DFT results

* Ru(0001)-(2×2) with 0.25 ML of O in hcp sites, surface O atom (bonded to Ru, and to Si of the adsorbate; 0.7 Å above the adsorbate-free surface's top heavy atom) beside intact adsorbed SiH2(NMe2)2, coverage 0.99 × 10¹⁴ cm⁻²: r2SCAN+rVV10 (remark: at best metastable, as a reacted form is lower; a bond of the surface opens) d(O–Ru) 1.99 Å, O–Si bond length to the adsorbate 1.65 Å